Simulation summary

| formula | system | functional | remark | result |
|---|---|---|---|---|
| acid hydrolysis of the Si–H bond in Si(OH)3-H by aqueous H3O⁺ | 3 further explicit waters, etchant at 1 mol/L, associative path | ωB97M-V/C-PCM//B3LYP-D4 | this method missed its lab check; probably too high, as the hydronium must stay beside the bond | free energy of activation ΔG_act (25 °C, max. rise from reactants or any prior minimum) 123.6 kJ mol⁻¹; log10 of the reaction rate per bond in 1/s from the Eyring equation at 25 °C with 1 M etchant -8.9 |
| the aqueous oxidation of the Si-H bond of Si(OH)3-H by H2O2 with NH3 | 3 further explicit waters, etchant at 1 mol/L, its parts already together, multistep oxidation | PBE0-D3(BJ)/SMD//B3LYP-D4 | this method missed its lab check | free energy of activation ΔG_act (25 °C, max. rise from reactants or any prior minimum) 68.0 kJ mol⁻¹; log10 of the pseudo-first-order Eyring rate constant per bond in s⁻¹ at 25 °C and 1 mol/L preassociated etchant 0.9 |
| the aqueous cleavage of the Ge-Si bond of GeH2(SiH3)-SiH3 (a cluster model of SiGe) by HF with H3O⁺ | 3 further explicit waters, etchant at 1 mol/L, its parts already together, dissociative path | PBE0-D3(BJ)/SMD//B3LYP-D4 | this method missed its lab check; ωB97M-V's barriers for Ge and SiGe are far above those from measured etch rates | free energy of activation ΔG_act (25 °C, max. rise from reactants or any prior minimum) 186.0 kJ mol⁻¹; log10 of the pseudo-first-order Eyring rate constant per bond in s⁻¹ at 25 °C and 1 mol/L preassociated etchant -19.8 |
| the aqueous cleavage of the Hf-O bond of Hf(OH)3-OHf(OH)3 (a cluster model of HfO2) by F⁻ | 2 further explicit waters, etchant at 1 mol/L, an alternative to the lowest path found, a path on which the metal first binds the new group | ωB97M-V/SMD//B3LYP-D4 | this method missed its lab check; the metal has fewer neighbors than in many solids, so may react far more easily than its film; the metal may hold too few waters; ωB97M-V's barriers on metals are below measured ones; forms with a further bridge, which can be much lower, were left out | free energy of activation ΔG_act (25 °C, max. rise from reactants or any prior minimum) 56.3 kJ mol⁻¹ |
| rupture of the Si–N linkage upon H2F3⁻ attack on Si(NHSiH3)(NH2)2–NH2 (a molecular model of silicon nitride) in aqueous media | 3 further explicit waters, etchant at 1 mol/L, associative path | r2SCAN-D4/SMD//B3LYP-D4 | this method missed its lab check; ωB97M-V's Si-N barriers are far below those from measured etch rates | free energy of activation ΔG_act (25 °C, max. rise from reactants or any prior minimum) 27.3 kJ mol⁻¹; log10 of the reaction rate per bond in 1/s from the Eyring equation at 25 °C with 1 M etchant 8.0 |
| cleavage of the Si–C bond in Si(OH)2F-CH3, a molecular model of low-k organosilicate glass, by aqueous HF + H3O⁺ | 3 further explicit waters, etchant at 1 mol/L, its parts already together, an alternative to the lowest path found, associative path | ωB97M-V/SMD//B3LYP-D4 | this method missed its lab check | free energy of activation ΔG_act (25 °C, max. rise from reactants or any prior minimum) 153.5 kJ mol⁻¹ |
| wet-etch step in which water, with the help of NH3(aq), cleaves the Si-O bond of Si(OH)3-OB(OH)2 (model cluster for borosilicate glass) | 3 further explicit waters, etchant at 1 mol/L, associative path | ωB97M-V/C-PCM//B3LYP-D4 | this method missed its lab check | free energy of activation ΔG_act (25 °C, max. rise from reactants or any prior minimum) 55.7 kJ mol⁻¹; log10 of the reaction rate per bond in 1/s from the Eyring equation at 25 °C with 1 M etchant 3.0 |
| combined attack of HF(aq) and H3O⁺(aq) that cleaves the Si–N bond in silicon nitride modeled as the cluster Si(NH2)(OH)2-NHSiH3 | 3 further explicit waters, etchant at 1 mol/L, its parts already together, associative path | ωB97M-V/SMD//B3LYP-D4 | this method missed its lab check; probably overstates the barrier, as another protonated group would leave first; rough, as its top isn't a saddle; ωB97M-V's Si-N barriers are far below those from measured etch rates | free energy of activation ΔG_act (25 °C, max. rise from reactants or any prior minimum) 26.5 kJ mol⁻¹; log10 of the pseudo-first-order Eyring rate constant per bond in s⁻¹ at 25 °C and 1 mol/L preassociated etchant 8.1 |
| the aqueous cleavage of the Si-O bond of Si-OH at a corner of the cube Si8O12, whose other corners bear H (a cluster model of SiO2) by water | 3 further explicit waters, in pure water, an alternative to the lowest path found, associative path | LC-ωPBE-D3(BJ)/SMD//B3LYP-D4 | this method missed its lab check | free energy of activation ΔG_act (25 °C, max. rise from reactants or any prior minimum) 93.1 kJ mol⁻¹ |
| cleavage of the Mo–O bond by H3PO4 in water for the MoO2(OH)-OMoO2OH cluster model of MoO3 | 2 further explicit waters, etchant at 1 mol/L, an alternative to the lowest path found, a path on which the metal first binds the new group | ωB97M-V/SMD//B3LYP-D4 | this method missed its lab check; the metal has fewer neighbors than in many solids, so may react far more easily than its film; the metal may hold too few waters; ωB97M-V's barriers on metals are below measured ones; forms with a further bridge, which can be much lower, were left out | free energy of activation ΔG_act (25 °C, max. rise from reactants or any prior minimum) 53.9 kJ mol⁻¹ |
| oxidation of SiH(GeH3)2-GeH3 (cluster model of SiGe) at the Si-Ge bond by CH₃CO₃H in the presence of HF in water | 3 further explicit waters, etchant at 1 mol/L, its parts already together, one-step oxidation | LC-ωPBE-D3(BJ)/SMD//B3LYP-D4 | this method missed its lab check; ωB97M-V's barriers for Ge and SiGe are far above those from measured etch rates | free energy of activation ΔG_act (25 °C, max. rise from reactants or any prior minimum) 142.5 kJ mol⁻¹; log10 of the pseudo-first-order Eyring rate constant per bond in s⁻¹ at 25 °C and 1 mol/L preassociated etchant -12.2 |
| aqueous cleavage of the Si-C bond of Si(OH)2-CH2 in the ring Si(OH)2CH2(SiH2CH2) (a cluster model of SiC or SiCO) by acid hydrolysis with H3O⁺ | 3 further explicit waters, etchant at 1 mol/L, direct path with no adduct | r2SCAN-D4/SMD//B3LYP-D4 | this method missed its lab check; probably too high, as the hydronium must stay beside the bond | free energy of activation ΔG_act (25 °C, max. rise from reactants or any prior minimum) 98.1 kJ mol⁻¹; log10 of the reaction rate per bond in 1/s from the Eyring equation at 25 °C with 1 M etchant -4.4 |
| aqueous cleavage of the Si-O bond of SiF3-OAl(OH)3⁻ (a cluster model of a silicate of Al) by water (helped by H3PO4) | 3 further explicit waters, etchant at 1 mol/L, associative path | PBE0-D3(BJ)/SMD//B3LYP-D4 | this method missed its lab check; the vibrations don't confirm a saddle; the metal has fewer neighbors than in many solids, so may react far more easily than its film; the metal may hold too few waters; forms with a further bridge, which can be much lower, were left out | free energy of activation ΔG_act (25 °C, max. rise from reactants or any prior minimum) 53.9 kJ mol⁻¹; log10 of the reaction rate per bond in 1/s from the Eyring equation at 25 °C with 1 M etchant 3.4 |
| the aqueous cleavage of the Si-O bond of Si(OH)3-OHf(OH)3 (a cluster model of a silicate of Hf) by H3PO4 | 3 further explicit waters, etchant at 1 mol/L, associative path | LC-ωPBE-D3(BJ)/SMD//B3LYP-D4 | this method missed its lab check; the metal has fewer neighbors than in many solids, so may react far more easily than its film; the metal may hold too few waters; forms with a further bridge, which can be much lower, were left out | free energy of activation ΔG_act (25 °C, max. rise from reactants or any prior minimum) 75.3 kJ mol⁻¹; log10 of the reaction rate per bond in 1/s from the Eyring equation at 25 °C with 1 M etchant -0.4 |
| aqueous cleavage of the Si-O bond of SiF-O at a corner of the prism Si6O9, on the edge between its two triangles, whose other corners bear H (a cluster model of SiO2) by water | 3 further explicit waters, in pure water, associative path | ωB97M-V/C-PCM//B3LYP-D4 | this method missed its lab check | free energy of activation ΔG_act (25 °C, max. rise from reactants or any prior minimum) 65.9 kJ mol⁻¹; log₁₀(k_TST/s⁻¹) per bond (pure H₂O, 25 °C) 1.3 |
| combined attack of H3PO4(aq) and H3O⁺(aq) that cleaves the Si–N bond in silicon nitride modeled as the cluster Si(OH)3-NHSi(OH)3 | 3 further explicit waters, etchant at 1 mol/L, its parts already together, associative path | PBE0-D3(BJ)/SMD//B3LYP-D4 | this method missed its lab check; ωB97M-V's Si-N barriers are far below those from measured etch rates | free energy of activation ΔG_act (25 °C, max. rise from reactants or any prior minimum) 42.1 kJ mol⁻¹; log10 of the pseudo-first-order Eyring rate constant per bond in s⁻¹ at 25 °C and 1 mol/L preassociated etchant 5.4 |
| NH3-promoted hydrolytic cleavage of the Si–O bond of Si(NH2)2(OH)-OSiH3 (a cluster representing silicon oxynitride) in water | 3 further explicit waters, etchant at 1 mol/L, a second alternative to the lowest path found, associative path | r2SCAN-D4/SMD//B3LYP-D4 | this method missed its lab check | free energy of activation ΔG_act (25 °C, max. rise from reactants or any prior minimum) 76.5 kJ mol⁻¹ |
| aqueous cleavage of the Si-P bond of SiF3-PH2 (a cluster model of phosphorus-doped silicon) by F⁻ | 3 further explicit waters, etchant at 1 mol/L, associative path | PBE0-D3(BJ)/SMD//B3LYP-D4 | this method missed its lab check | free energy of activation ΔG_act (25 °C, max. rise from reactants or any prior minimum) 52.4 kJ mol⁻¹; log10 of the reaction rate per bond in 1/s from the Eyring equation at 25 °C with 1 M etchant 3.6 |
| the aqueous oxidation of the Si-Si bond of SiH2(SiH3)-SiH3 (a cluster model of silicon) by H2O2 | no further explicit waters, etchant at 1 mol/L, one-step oxidation | r2SCAN-D4/SMD//B3LYP-D4 | this method missed its lab check; another saddle is lower in this method | free energy of activation ΔG_act (25 °C, max. rise from reactants or any prior minimum) 155.0 kJ mol⁻¹; log10 of the reaction rate per bond in 1/s from the Eyring equation at 25 °C with 1 M etchant -14.4 |
| aqueous cleavage of the Si-As bond of SiF3-AsH2 (a cluster model of arsenic-doped silicon) by F⁻ | 3 further explicit waters, etchant at 1 mol/L, associative path | ωB97M-V/C-PCM//B3LYP-D4 | this method missed its lab check | free energy of activation ΔG_act (25 °C, max. rise from reactants or any prior minimum) 56.5 kJ mol⁻¹; log10 of the reaction rate per bond in 1/s from the Eyring equation at 25 °C with 1 M etchant 2.9 |
| the aqueous cleavage of the Ge-N bond of GeF3-NHGe(OH)3 (a cluster model of the oxidised surface of a nitride of Ge) by OH⁻ | 3 further explicit waters, etchant at 1 mol/L, an alternative to the lowest path found, associative path | ωB97M-V/C-PCM//B3LYP-D4 | this method missed its lab check; rough, as a constrained structure stands in for a saddle | free energy of activation ΔG_act (25 °C, max. rise from reactants or any prior minimum) 43.0 kJ mol⁻¹ |
| cleavage of the Ge–O bond by HF in water for the Ge(OH)3-OGe(OH)3 cluster model of GeO2 | 6 further explicit waters, etchant at 1 mol/L, associative path | ωB97M-V/SMD//B3LYP-D4 | this method missed its lab check | free energy of activation ΔG_act (25 °C, max. rise from reactants or any prior minimum) 19.9 kJ mol⁻¹; log10 of the reaction rate per bond in 1/s from the Eyring equation at 25 °C with 1 M etchant 9.3; log10 of the dilute-limit bimolecular TST rate constant per bond in M⁻¹ s⁻¹ at 25 °C 9.3 |
| the aqueous cleavage of the Ge-O bond of Ge(OGeH3)2(OH)-OGeH3 (a cluster model of GeO2) by water | 3 further explicit waters, in pure water, associative path | LC-ωPBE-D3(BJ)/SMD//B3LYP-D4 | this method missed its lab check | free energy of activation ΔG_act (25 °C, max. rise from reactants or any prior minimum) 68.7 kJ mol⁻¹; log₁₀(k_TST/s⁻¹) per bond (pure H₂O, 25 °C) 0.8 |
| the aqueous cleavage of the Si-Si bond of Si(SiH3)F2-SiH3 (a cluster model of silicon) by OH⁻ | 4 further explicit waters, etchant at 1 mol/L, an alternative to the lowest path found, associative path | r2SCAN-D4/SMD//B3LYP-D4 | this method missed its lab check | free energy of activation ΔG_act (25 °C, max. rise from reactants or any prior minimum) 41.1 kJ mol⁻¹ |